Task: estimate the r2SCAN molecular dynamics result for one impact of a neutral 6.8 eV Xe atom on bare Pt(111) (incident at 45° from the normal, on a line that passes 0.94 Å from Pt at the top and 1.90 Å from Pt at the top, slab at 0 K) (remark: not checked against measurements; one trajectory, not a mean).
Answer: substrate broken-bond count (final state) 0.00

Q: What does rev-vdW-DF2 give for the Al/Rh-terminated RhAl(110) surface with adsorbed Al(CH₃CH(CH₂)CH₃)2Cl (remark: an adsorbate has partly split)?
A: The length of the longest C-H bond within the adsorbed species is 1.16 Å and the r(Al–Cl) within the adsorbate is 2.71 Å.

Q: What does rev-vdW-DF2//r2SCAN+rVV10 give for the reaction O-H* + Mo(NMe2)4 → O-Mo(NMe2)3* + HNMe2 (Mo(NMe2)4 = tetrakis(dimethylamido)molybdenum) at a full inhibitor layer of acetic acid (bound by AcOH + OH* → C2H3O2* + H2O; 3.4 per nm²) on amorphous SiO2 with 4.1 OH per nm² (1.45 nm² cell) (remark: not checked against measurements; from a constrained structure, not a true saddle; one patch of a glass that a learned potential made; the slab has a lower form)?
A: The ETS − E(separated reactants) is 0.42 eV and the barrier height measured from the adsorbed state is 1.03 eV.

Task: estimate the PW6B95-D3(BJ)//ωB97X-D3(BJ) result for gas-phase HCl activation by RhCl(CO) through oxidative addition to yield RhHCl₂(CO) (remark: the same calculation in ωB97M-V missed its lab check on activation energies).
Answer: transition-state enthalpy relative to the separated reactants at 298 K for the triplet pathway 41.4 kJ mol⁻¹

Q: What does r2SCAN+rVV10 give for the reaction [CH3S]* + Ru(EtCp)2 → EtCp* + [CH3S]Ru(EtCp) (Ru(EtCp)2 = bis(ethylcyclopentadienyl)ruthenium) at a full inhibitor layer of methanethiol (bound by MeSH → CH3S* + ½ H2; 6.1 per nm²), less one molecule per cell, on Cu(111) (clean surface) (A = 1.48 nm² per cell) (remark: not checked against measurements; a lower path may exist; from a constrained structure, not a true saddle; the products lie above the transition state)?
A: The ETS − E(separated reactants) is 2.18 eV.

Task: estimate the r2SCAN ΔSCF on r2SCAN+rVV10 geometries result for a C atom (bonded to 3 H and C) of intact adsorbed BuOH on hydroxylated monoclinic HfO₂(1̄11) surface (2.3 terminal OH/nm², 2.3 bridging OH/nm²) (surface coverage 0.76 nm⁻²) (remark: not checked against measurements).
Answer: core-level C 1s binding-energy shift (relative to C bonded to 3 H and C in gaseous BuOH) -0.16 eV, initial-state part of the C 1s shift (relative to C bonded to 3 H and C in gaseous BuOH) 0.82 eV and final-state (screening) part of the C 1s shift (relative to C bonded to 3 H and C in gaseous BuOH) -0.98 eV

Q: What does DD-RSH-CAM give for Li_C in cubic diamond (C)?
A: The d_min(Li–C), q = -2 is 1.69 Å, the Li displacement from the ideal lattice site, charge state -2 is 0.13 Å, the d_min(Li–C), q = -3 is 1.71 Å and the Li displacement from the ideal lattice site, charge state -3 is 0.01 Å.

Task: estimate the r2SCAN+rVV10 result for the reaction Si-N + NH3 → Si-NH2 + H-N of one molecule with one Si-N bond in non-crystalline Si₃N₄ (attack on Si bonded to 4 N, cleaving one typical 1.74 Å bond to N that links 3 Si, at 118° and 124° to that bond) (remark: a learned potential made the glass; other bonds change too; the highest of 2 saddles; the attacked bond doesn't fully break; a higher saddle may lie on the way).
Answer: ZPE correction to the barrier measured from the separated reactants (free gas and empty glass) 0.08 eV

Task: estimate the transition-state theory on r2SCAN+rVV10 result for Mo(CO)6 adsorbed on a full inhibitor layer of trimethoxy(propyl)silane (bound by Si(nPr)(OMe)3 → SiC5H13O2* + CH2O* + ½ H2; 2.0 per nm²) on W(110) (clean surface) (in-plane cell area 1.48 nm², pressure of the gas 10 Pa) (remark: not checked against measurements; with estimated vibrations).
Answer: log10 of the fractional coverage of physisorbed or chemisorbed intact molecules in equilibrium with the gas at 250 °C, not counting reactions -7.2

Task: estimate the transition-state theory on RPBE-D3(0) on r2SCAN+rVV10 geometries result for a single He atom on a freestanding h-BN monolayer with one N vacancy (the relaxed defect's two sides differ, and one is called the upper) (remark: not checked against measurements; rough, by a factor of ten or more; no tunnelling).
Answer: log10 of the permeation rate per pore in s⁻¹ from the gas at 1 bar and 25 °C -56.3 and log10 of the permeation rate per pore in s⁻¹ from the gas at 1 bar and 400 °C -21.2

Task: estimate the rev-vdW-DF2 result for the Al/Ru-terminated RuAl(110) slab with Ti substituted for one of its top-layer Ru atoms.
Answer: vertical offset of Ti above the highest atoms of the clean substrate -0.19 Å, off-site displacement of Ti 0.17 Å, minimum Ti–Ru interatomic distance 2.59 Å, minimum Ti–Al interatomic distance 2.65 Å, net Bader charge of Ti 1.05 e and largest shift in a host atom's position 0.28 Å

Q: What does ωB97M-V/C-PCM//B3LYP-D4 with no outer waters and a literature proton hydration energy give for the dissociation of [Si(C₆H₆O₇)(OH)₃]⁻ into [Si(C₆H₅O₇)(OH)₃]²⁻ and H⁺ in water (ligand, in any protonation state: citrate) (remark: the same calculation in ωB97M-V/SMD missed its lab check)?
A: The negative base-10 logarithm of the acid dissociation constant at 25 °C is 6.8.

Task: estimate the scalar-relativistic Hartree-Fock result for an isolated pair of neutral Ne and K atoms (lowest electronic state found, head-on collision, by centre-of-mass energy) (remark: not checked against measurements).
Answer: classical turning point at 1000 eV 0.3849 Å and classical turning point at 3000 eV 0.2342 Å

Q: What does PBEsol on rescaled r2SCAN geometries give for N trapped at a vacancy of Ru in Ru2Al3 (I4/mmm) (N next to 5 Al, including the vacancy's formation, N taken from NH3 with release of H2, removed Ru referred to the pure element) (remark: not checked against measurements)?
A: The solution energy E_sol excluding zero-point energy is 2.87 eV and the solution energy including r2SCAN zero-point energy is 2.46 eV.

Task: estimate the hybrid DFT (HSE06) result for O_Sb in InSb (remark: a further charge may be stable; this method missed its lab check).
Answer: maximum stable charge state 1 e and lowest thermodynamically stable charge state 0.00 e

Task: estimate the RPBE//rev-vdW-DF2 result for decomposition of adsorbed Mo(OH)Cl₃ to adsorbed MoCl₃ and adsorbed OH on the Mo(110) surface (remark: this method puts whole depositions too far uphill).
Answer: reaction energy for separately adsorbed reactants and products 0.28 eV